| Compound | Space group | System | Theory | Remark | Result | measured |
|---|---|---|---|---|---|---|
| (11-20)-oriented NaNbO<sub>3</sub> surface | R3c, #161 | thickness t = 8.1 Å | DFT-PBE | - | electron affinity χ 4.28 eV | - |
| 2H-NbS<sub>2</sub> | - | free-standing 2D crystal, 3L | DFT (LDA) | - | D(E) averaged from about 0.2 eV below to about 0.2 eV above E<sub>F</sub> 0.851 states/eV per atom | - |
| Zr2N2O | Pnma | (001) surface, 4.2 Å film | PET-MAD-S 1.6 (machine-learned potential) | - | γ<sub>surf</sub> 2.45 J m-2 | - |
| CoNi3Si4 | - | (100) film, about 8 Å thick (on the ordered crystal's own axes), with Ge for the outermost Si | RPBE | - | WF 4.64 eV | - |
| In3TeSeS | Cm | sheet, 1 layer | DFT (LDA) | - | electron affinity χ 4.57 eV | - |
| cubic Ti<sub>2</sub>C | - | neutral H<sub>i</sub> defect, in the carbon-rich limit, using a cell of 24 atoms | DFT (LDA) | doubtful: it includes the strain energy of another functional's geometry | formation enthalpy -1.39 eV | - |
| PbAl2SnO6 | R3 | neutral Al vacancy (site 2 of 2), 40-atom cell, from the pure elements | SevenNet-0 (machine-learned potential) | - | formation enthalpy 6.72 eV | - |
| 2H-SiC | P63mc | (10-10) surface, 8.0 Å film, hydrogen-capped | HSE06@PBE | - | IP 5.57 eV | - |
| ordered Sn<sub>0.125</sub>Si<sub>0.875</sub> | Cm, #8 | neutral Vac<sub>Sn</sub> defect, in the silicon-rich limit, using a cell of 32 atoms | DFT-PBE | doubtful: it includes the strain energy of another functional's geometry | formation enthalpy 3.06 eV | - |
| Ga<sub>2</sub>NP | R3m, #160 | - | DFT-PBEsol | - | heat of formation -0.25 eV atom⁻¹ | - |
| (001)-oriented columbite-type SnO<sub>2</sub> surface | - | thickness t = 5.2 Å | DFT-r2SCAN | - | IP 7.60 eV | SnO2 (P42/mnm): ionisation energy 7.9 eV (valence band maximum relative to vacuum) |
| Fe<sub>2</sub>NiPt<sub>5</sub> | I4/mmm, #139 | - | EAM (force field) | - | B<sub>0</sub> 242 GPa | - |